Q: What does r2SCAN+rVV10 give for a surface Zr atom (bonded to 6 O, and to O of the adsorbate; 1.3 Å below the adsorbate-free surface's top heavy atom) beside intact adsorbed iPrOH on clean m-ZrO2(-111) (surface coverage 0.75 nm⁻²)?
A: The shortest bond length Zr-O is 2.11 Å, the longest bond length Zr-O is 2.22 Å and the bond length Zr-O (to the adsorbate) is 2.25 Å.